Simulation summary

| Compound | Space group | Method | E(lowest non-altermagnetic order) − E(lowest altermagnetic order) [meV per magnetic atom] |
|---|---|---|---|
| Sm$_2$MnTiO$_6$ | P2$_1$/c | r²SCAN+U | -1.5 |
| GdGaO3 | Pnma | DFT (r2SCAN) | -0.6 |
| Gd$_3$Ni$_6$Ga$_2$ | Im$\bar{3}$m | DFT (r2SCAN) | -31.0 |
| Gd2ZrO5 | Cmcm | DFT (r2SCAN) | -3.6 |
| CeCo9Ge4 | I4/mcm | DFT (r2SCAN) | -48.3 |
| Li$_2$VF$_6$ | P4$_2$/mnm | r²SCAN+U | 0.0 |